Simulation summary

At the r2SCAN+rVV10 level, Cs₂KCd₂Cl₇ (space group #139) shows a field gradient Vzz (Cs) of -1.58 ×10²¹ V/m², a field gradient's asymmetry (Cs) of 0.00, a quadrupole coupling size (Cs) of 0.131 MHz, a highest NQR line (Cs) of 0.028 MHz, a field gradient Vzz (K) of 0.19 ×10²¹ V/m² and a field gradient's asymmetry (K) of 0.00.

At the r2SCAN+rVV10 level, Ag₃SnCl₈ (space group #21) shows a field gradient Vzz (Sn) of 4.18 ×10²¹ V/m² and a field gradient's asymmetry (Sn) of 0.20.

According to r²SCAN, AgCdVO₄ (space group #62) has a field gradient Vzz (Ag) of 7.96 ×10²¹ V/m², a field gradient's asymmetry (Ag) of 0.51, a field gradient Vzz (Cd) of 7.74 ×10²¹ V/m², a field gradient's asymmetry (Cd) of 0.56, a field gradient Vzz (V) of -2.37 ×10²¹ V/m² and a field gradient's asymmetry (V) of 0.37.

At the r²SCAN level, SrCuF₅ (space group #15) shows a field gradient Vzz (Sr) of 2.09 ×10²¹ V/m², a field gradient's asymmetry (Sr) of 0.88, a quadrupole coupling size (Sr) of 15.4 MHz, a highest NQR line (Sr) of 2.40 MHz, a field gradient Vzz (Cu) of 8.37 ×10²¹ V/m² and a field gradient's asymmetry (Cu) of 0.86.